DFT results

HfNF2 adsorbed on Hf/N-terminated HfN(100); RPBE//rev-vdW-DF2 (remark: the same calculation in rev-vdW-DF2 missed its lab check); formation energy referenced to solid Hf and gas-phase HF, NH3 and H2: -4.26 eV
amorphous oxide with a metal composition of In:Ga:Zn = 2:1:2, O atom (bonded to 2 In, 1 Ga and 1 Zn at 1.82 to 2.40 Å), defect-free, quenched sample 7; LAK on r2SCAN geometries (remark: such values missed their lab check; a learned potential made the glass); C_Q(¹⁷O): -2.94 MHz
H/Ge(001)-(2×1), reaction SiHCl3(g) + H* → SiHCl2* + HCl(g) (exchange with a surface group; the two bonds swap partners) at a surface Ge atom, 2.56 nm² cell; r2SCAN+rVV10 (remark: not checked against measurements); E_ads before reaction (negative = bound): -0.32 eV; reaction energy with both reactants and products at infinite separation: 0.44 eV; ΔE_rxn from the separated reactants to the adsorbed products, prior to desorption: 0.23 eV; E_des (product): 0.21 eV
monoclinic HfO2, Lu-F pair (LuHf–FO), charge +1, spin 1/2, on the O site with 3 Hf at a mean 2.08 Å, about C1 symmetry, nucleus: F with 2 Hf at 2.11 to 2.27 Å and 1 Lu at 2.22 Å, part of the defect, 2.8 Å from the atom with the most spin; r2SCAN on HSE06 geometries (remark: in a test radical the isotropic part was over 25% off the all-electron value); Fermi contact hyperfine constant for ¹⁹F: -1.16 MHz; anisotropic hf coupling A_aniso of ¹⁹F (A∥ = A_iso + 2A_aniso): 3.92 MHz
amorphous InGaZnO4 with 6.9 OH groups/nm², surface O atom (bonded to Ga, and to Zr of the adsorbate; 0.6 Å below the adsorbate-free surface's top heavy atom) beside the adsorbed product of the step O-H* + O-Zr(NMe2)3* → (O)2Zr(NMe2)2* + HNMe2 (earlier: Zr(NMe2)4 binds at O-H and loses NMe2 as HNMe2), coverage 0.86 per nm²; r2SCAN+rVV10 (remark: one small patch, and a learned potential made the glass; the surface is metastable, as it has a lower form; the product may have lower forms); bond distance R(O–Ga): 1.79 Å; r(O_surf–Zr_ads): 1.96 Å
substitutional N at the O site in a-InGaZnO with In:Ga:Zn = 1:4:1, at an O site originally bonded to Ga at 1.85 Å, Ga at 1.91 Å, Ga at 2.01 Å, Fermi level at the conduction band minimum, against ½N2 and ½O2; HISS (remark: a learned potential made the glass; not checked against measurements, and a related check on crystals missed; one site in one model; includes a lasting rearrangement of the glass); energy of formation for charge state -1: 2.89 eV
In-Zn-O in the amorphous phase (In:Zn at. ratio 1:2), In atom (bonded to 4 O; to 5 O without the defect; 2.54 Å from the defect) at an O vacancy (charge +2; the missing O was bonded to 2 In and 2 Zn; nearest metals Zn at 2.2 Å, In at 2.5 Å, In at 2.6 Å, Zn at 2.7 Å and Zn at 3.1 Å); HSE06 on r2SCAN geometries (remark: such values missed their lab check, which had only other elements; a learned potential made the glass); ¹¹⁵In quadrupolar coupling constant C_Q: 265 MHz
N2OSi2 (Cmc21, orthorhombic), Ni dopant on a Si site (NiSi), net spin 4 μB at charge 0 and 3 μB at charge -1; HSE06 (remark: the spin is unsure; such values missed their lab check); emission bandwidth at 0 K for electron capture by a center of charge 0: 0.62 eV